Computed values

La<sub>3</sub>Cu<sub>2</sub>Ag (space group #164) was studied in r2SCAN meta-GGA, where its avg. Bader charge (La) equals 1.25 e, its avg. Bader charge (Cu) equals -1.23 e and its avg. Bader charge (Ag) equals -1.28 e.
Ba<sub>4</sub>Pd<sub>3</sub>Pt (space group #25) was studied in r2SCAN meta-GGA, where its ε″ (interband, 3 eV) equals 12 and its ε″ (interband, 5 eV) equals 4.3.
Ba3B10O17Br2 (space group C2/c) was studied in r2SCAN shifted to the HSE06 gap, where its principal index of refraction at λ = 589 nm with vibration direction 17° from c equals 1.68, its refractive index at 589 nm for light polarized at 30° to a equals 1.71 and its n (E ∥ b, λ = 589 nm) equals 1.71.
Within r2SCAN meta-GGA, Ba<sub>4</sub>Rh<sub>2</sub>Ag<sub>5</sub> (space group #10) is found to have an intraband plasma frequency of 2.93 eV, a root-mean-square Fermi velocity of 4.09 ×10⁵ m/s, a product of electrical resistivity ρ and carrier mean free path λ of 24.8 ×10⁻¹⁶ Ω m², a plasma frequency along the direction where it is lowest of 2.30 eV, an ω<sub>p</sub>,max of 3.42 eV and a ρ × λ (best axis) of 18.4 ×10⁻¹⁶ Ω m².